ScPdAs (space group #186), non-spin-polarized by r²SCAN => density 7.07 g/cm³, cohesive energy 4.80 eV/atom, states at Fermi level 0.029 per eV per atom
CdIn2Se4 (space group #121) by r2SCAN+rVV10 => density 5.50 g/cm³, energy above competing phases -23 meV/atom, cohesive energy 3.20 eV/atom [experimental value: CdIn2Se4 (P-42m): density 5.54 g/cm³ (direct experimental density, not x-ray)]
PtAu7In2 (space group #38), non-spin-polarized by r²SCAN => volume 18 Å³ per atom
K3CuO2 (space group #136) by r²SCAN => net magnetic moment 0.0 μB per atom